DFT results

aqueous cleavage of the In-O bond of In(OH)2(H2O)-OGa(OH)2(H2O) (a cluster model of an oxide of In, Ga, Zn or Sn, such as IGZO or ITO) by oxalic acid, with 3 extra explicit water molecules and 1 M etchant, route where the new group first attaches to the metal by r²SCAN-D4/SMD//B3LYP-D4 (remark: this method missed its lab check; includes the metal's uptake of water; the metal may hold too few waters; forms with a further bridge, which can be much lower, were left out) => ΔG of the reactant complex vs. separated reactants (25 °C) -79.9 kJ/mol, relative Gibbs energy of TS1 (In-O bond forming and H transfer, 25 °C, separated reactants taken as zero) -26.9 kJ/mol, ΔG for forming the first intermediate, with the bond unbroken and a new non-water ligand on the metal, from the separate reactants at 25 °C -106.0 kJ/mol, Gibbs energy of the In–O bond-forming transition state (TS2) at 25 °C measured from the reactants at infinite separation -68.0 kJ/mol, TS3 free energy vs. free reactants (In-O bond rupture, 25 °C) -70.5 kJ/mol
aluminum silicate model compound Si(OH)3-OAl(OH)2(H2O) undergoing Si–O cleavage by HF combined with H3O⁺ in aqueous medium, 1 M pre-complexed etchant, +3 explicit H2O, associative route by LC-ωPBE-D3(BJ)/SMD//B3LYP-D4 (remark: this method missed its lab check; includes the metal's uptake of water; the metal may hold too few waters; forms with a further bridge, which can be much lower, were left out) => ΔG of the reactant complex vs. separated reactants (25 °C) -64.1 kJ/mol, G(TS1) − G(separated reactants) for Si–F formation at 25 °C -11.3 kJ/mol, ΔG of the first intermediate (adduct) vs. separated reactants at 25 °C -21.7 kJ/mol, G(TS2, 2 H transfers) − G(separated reactants) at 25 °C -9.3 kJ/mol, free energy of intermediate 2 (an adduct) with respect to the isolated reactants at 25 °C -43.2 kJ/mol, TS3 free energy vs. free reactants (Si-O bond rupture, 25 °C) -10.8 kJ/mol